HfMoN2 (space group P-6m2), neutral N-on-Hf antisite, relative to the pure elements, supercell of 32 atoms / MACE-MPA-0 (machine-learned potential) / formation energy 8.09 eV
(100)-oriented CdZn4O5 surface (space group I-4), slab thickness = 14.7 Å / optPBE-vdW / electron affinity 5.39 eV
Mg2Zn4Se4TeS (space group Cm) / WC / formation energy -0.79 eV per atom
α-PbO2-type titanium(IV) oxide, Co atom occupying a Ti lattice site, sublattice concentration 1/8 / DFT (r2SCAN) / net spin moment of the cell 5 μB / largest spin moment on one atom 3.153 μB
Ta2WCo9 (space group P4/mmm), neutral Ta-site vacancy, relative to the pure elements, supercell of 48 atoms / GAM (remark: doubtful: it includes the strain energy of another functional's geometry) / formation energy 2.47 eV
(110)-oriented LaY3Ag2 surface (space group P4/mmm), slab thickness = 10.1 Å / DFT (r2SCAN) / mean distance to the nearest neighbour 3.076 Å / distance between the film's outermost nuclei 7.671 Å / shortest distance between two atoms 2.989 Å
Au8Ag3Ga2 (space group Cmmm), neutral Ag-on-Au antisite (9-fold site), relative to the pure elements, supercell of 26 atoms / DFT (r2SCAN) / formation energy 0.22 eV
(10-11)-oriented Pt4Ag surface (space group R-3m), slab thickness = 9.5 Å / optPBE-vdW / density of states within about 0.2 eV of the Fermi level 1.364 states/eV per atom
CuMoO4-III (space group P-1), W substituting for Cu, 1 in 4 / DFT (r2SCAN) (remark: not the ground state) / density of states within about 0.4 eV of the Fermi level 0.262 states/eV per atom / spin polarisation near the Fermi level 16.66 % / net spin moment of the cell 0.801 μB / largest spin moment on one atom 0.388 μB
La3TiAl2O9 (space group Cmmm) / PBEsol+DMFT / largest lasting moment of a d shell in the paramagnet 0.723 μB / largest instantaneous moment of a d shell 1.345 μB
Mg2PN3 (space group Cmc21), Se substituting for P, 1 in 6 / r2SCAN+rVV10 / net spin moment of the cell 1 μB / largest spin moment on one atom 0.353 μB
D022 niobium trialuminide, Mg atom occupying a Nb lattice site, sublattice concentration 1/9 / r2SCAN+SOC / density of states within about 0.4 eV of the Fermi level 0.189 states/eV per atom